Computed values

r2SCAN+rVV10 run on C₂₈H₂₆CuN₄O₁₀ [#2] finished: shortest H–O bond length = 0.97 Å, shortest N–H bond length = 1.01 Å, shortest H–C bond length = 1.08 Å, shortest C–O bond length = 1.22 Å, shortest N–C bond length = 1.33 Å, nearest-neighbour C–C distance = 1.38 Å
r²SCAN run on Mg₃Cu₂Al [#227] finished: intensity reflection coefficient at 450 nm = 74 %, intensity reflection coefficient at 550 nm = 79 %, intensity reflection coefficient at 633 nm = 80 %, intensity reflection coefficient at 650 nm = 80 %
r²SCAN run on Nb4Pt [C2/m] finished: unscreened Drude plasma energy = 4.92 eV, minimum Drude plasma frequency over polarization directions = 4.72 eV, lowest plasmon frequency = 12.29 eV, plasmonic FOM (−Re ε/Im ε) at 633 nm = 0.29, solar-weighted absorptance of an optically thick sample = 31 %, light transmittance τv of a 10 nm layer = 14 %
r²SCAN run on Na₃PdH₄ [#31] finished: main component Vzz of the EFG tensor at Pd = 8.60 ×10²¹ V/m², (Vxx − Vyy)/Vzz at the Pd site = 0.10, size of the Pd NMR quadrupolar coupling CQ = 137 MHz, highest zero-field quadrupole resonance frequency of the Pd nuclei = 41.1 MHz